Simulation summary

compound	symmetry	system	method	remark	result
(0 1 0)-oriented Ba6InMg2 surface	Fmmm	14.9 Å thick film	DFT-HSE06	-	computed bandgap energy 0.00 eV
AgAu3Cs2Rb2S2Se2	P1	-	DFT-HSE06	doubtful: two programs disagree under PBEsol	hole effective mass m_h* harmonically averaged over directions 0.803 m_0
rutile WO2	P42/mnm	(101) surface, 7.1 Å film	rev-vdW-DF2	doubtful: it includes the strain energy of another functional's geometry	surface formation energy 1.80 J m⁻²
VW2B2	P4/mbm	Ti substituting for V, 1 in 6	DFT-r2SCAN	-	length of lattice vector a 5.893 Å; c lattice constant 3.135 Å; mean distance between the dopant and its 4 nearest neighbours 2.384 Å; volumetric strain based on volume per atom 0.668 %
MnS6Te2	C2/m	ultrathin sheet, 2-layer	HSEsol	-	ionization potential 5.91 eV
HfIr2Sc2	P-3m1	neutral B in an interstitial position (B_i), 45-atom cell, chemical potentials of the pure elements	DFT-PBEsol	-	energy of formation 0.98 eV
Y4CoPd	C2/c	(001) surface, 7.6 Å film	r²SCAN+rVV10	-	surface formation energy 1.16 J m⁻²
Br3CsK2	P-3m1	-	DFT-r2SCAN	-	hole effective mass m_h* harmonically averaged over directions 1.595 m_0
Ca2Pt2SiGe	P21	-	DFT-r2SCAN	-	polycrystalline shear wave velocity 1.562 km s⁻¹; Debye temperature (elastic) 188.4 K
Ca2InPt2	C2/c	-	DFT-PBEsol	-	D(E) averaged from about 0.4 eV below to about 0.4 eV above E_F 0.386 states/eV per atom
GeIrMg	P-62m	-	SevenNet-0 (machine-learned potential)	-	B_0 134 GPa
Y2CoIn2	C2/m	-	DFT-PBEsol	-	mass density 6.859 g/cc; average nearest-neighbor distance ⟨d_NN⟩ 2.689 Å; length of lattice vector a 11.53 Å; unit cell dimension b 3.637 Å; c lattice constant 11.49 Å; angle between the a and c axes of the conventional cell 110.3 °
Ge4Y3	Cmcm	-	BLYP	-	D(E) averaged from about 0.4 eV below to about 0.4 eV above E_F 0.347 states/eV per atom
Ag3As2CsRb2	R-3m	-	DFT-PBEsol	-	C44 13.13 GPa; highest zone-center phonon frequency of the computed cell 236.7 1/cm; mixing energy relative to Cs3Ag3As2 and Rb3Ag3As2 in the R-3m structure -13.03 meV/atom; Hill-averaged Poisson ratio 0.294; isotropic aggregate V_P 2.673 km s⁻¹; polycrystalline shear wave velocity 1.444 km s⁻¹
Ag5Al4Cu	Pm	Au on the Ag site (AuAg) (site 4 of 5), 1 of 20 replaced	DFT (LDA)	doubtful: it includes the strain energy of another functional's geometry	substitution energy -0.49 eV
NiAs-type SnCu	P63/mmc	V substituting for Sn, 1 in 16	PET-OMat-S (machine-learned potential)	-	substitution energy 1.63 eV
SrPdAg4	P-6m2	neutral O interstitial, 36-atom cell, from the pure elements	SOGGA	doubtful: it includes the strain energy of another functional's geometry	energy of formation -1.91 eV
(0 0 1)-oriented AlO4Sr2 surface	I4/mmm	18.7 Å thick film	DFT-HSE06	-	work function Φ 4.66 eV
Cs3RbCd2Pb2	Pm	Sn substituting for Pb (site 2 of 2), 1 in 8	DFT-HSE06	-	length of lattice vector a 7.390 Å; unit cell dimension b 7.064 Å; c lattice constant 7.644 Å; mean distance between the dopant and its 2 nearest neighbours 2.797 Å; volumetric strain based on volume per atom -0.344 %
(0 0 1)-oriented IrSiSr surface	P2_13	6.4 Å thick film	DFT-r2SCAN	-	surface formation energy 1.20 J m⁻²
Mg2S5Se3Zn6	P3m1	-	DFT-r2SCAN	-	length of lattice vector a 3.928 Å; c lattice constant 25.76 Å
Ca3Ni4Sn4	I-43m	neutral Ca antisite on the Sn site (CaSn), supercell of 33 atoms	BEEF-vdW	-	D(E) averaged from about 0.4 eV below to about 0.4 eV above E_F 0.629 states/eV per atom
Bi4As3	R-3m	Pb substituting for Bi (3-fold site), 1 in 16	DFT-r2SCAN	-	length of lattice vector a 4.167 Å; c lattice constant 39.22 Å; mean distance between the dopant and its 3 nearest neighbours 2.903 Å; volumetric strain based on volume per atom 0.421 %
Hf2N3Y	P-3m1	-	r²SCAN+SOC	-	computed bandgap energy 0.00 eV
Ag2AlS4Tl	I-4	-	DFT-PBEsol	-	B_0 65 GPa
(1 0 1)-oriented AlPb2Ti5 surface	I4/mcm	9.3 Å thick film	r²SCAN+SOC	-	work function Φ 3.88 eV
NbSbTi2	P4/mmm	-	WC	-	D(E) averaged from about 0.4 eV below to about 0.4 eV above E_F 0.821 states/eV per atom
GePdS3	C2/m	Si on the Ge site (SiGe), 1 of 6 replaced	r²SCAN+rVV10	-	length of lattice vector a 14.15 Å; unit cell dimension b 3.453 Å; c lattice constant 9.114 Å; mean distance between the dopant and its 4 nearest neighbours 2.143 Å; volumetric strain based on volume per atom -0.502 %
1:2 ordered perovskite barium cobalt tantalate	-	neutral Ba vacancy defect (VBa) (site 1 of 2), supercell of 30 atoms	DFT-HSE06	-	total magnetic moment per cell 8 Bohr magnetons; max. atomic spin moment m_s 3.116 Bohr magnetons
wolframite-type scandium tantalate	P2/c	Ru on the Sc site (RuSc), 1 of 4 replaced	DFT-r2SCAN	-	total magnetic moment per cell 1 Bohr magnetons; max. atomic spin moment m_s 0.708 Bohr magnetons
GaTi3	Pm-3n	-	DFT-PBEsol	-	D(E) averaged from about 0.4 eV below to about 0.4 eV above E_F 1.293 states/eV per atom
shandite Co3Se2Sn2	R-3m	-	r²SCAN+rVV10	-	D(E) averaged from about 0.4 eV below to about 0.4 eV above E_F 0.402 states/eV per atom; electron spin polarization in an energy window around E_F -36.90 %; max. atomic spin moment m_s 1.441 Bohr magnetons